Calculations on the reaction Si-H* + MoCl5 → Si-Cl* + MoHCl4 on (101) face of α-cristobalite (SiO2) bearing 4.9 silicon–hydrogen bonds per square nanometer (supercell area 1.63 nm², p_gas = 10 Pa) with transition-state theory on optB88-vdW//r2SCAN+rVV10 (remark: r2SCAN+rVV10 missed its lab check on sticking probabilities) yield a Arrhenius activation energy of the reaction from the adsorbed state (250 °C) of 0.86 eV, a log10 of the rate constant of the reaction from the adsorbed state in s⁻¹ (250 °C) of 3.7, a log10 of the reverse rate constant in s⁻¹ (250 °C) of 2.7 and a log10 of the reaction probability per collision (250 °C) of -8.5.

With transition-state theory on rev-vdW-DF2//r2SCAN+rVV10, we obtain for the reaction [C5H7O2]* + Ru(PhEt)(Et-chd) → [C5H7O2]Ru(PhEt)* + Et-chd (Ru(PhEt)(Et-chd) = (1-ethyl-1,4-cyclohexadiene)(ethylbenzene)ruthenium) at a full inhibitor layer of acetylacetone (enol) (bound by Hacac + NH2* → C5H7O2* + NH3; 3.4 per nm²) on a-Si3N4 with 4.3 NH2/nm² and 4.3 NH/nm² (supercell area 1.16 nm², p_gas = 10 Pa) (remark: not checked against measurements; crowded by its periodic images; from a constrained structure, not a true saddle; its edge-sharing tetrahedra may be unusually reactive; one patch of a glass that a learned potential made; the products lie above the transition state; the slab has a lower form; with estimated vibrations) a Arrhenius activation energy of the reaction from the adsorbed state (250 °C) of 2.22 eV and a log10 of the rate constant of the reaction from the adsorbed state in s⁻¹ (250 °C) of -5.9.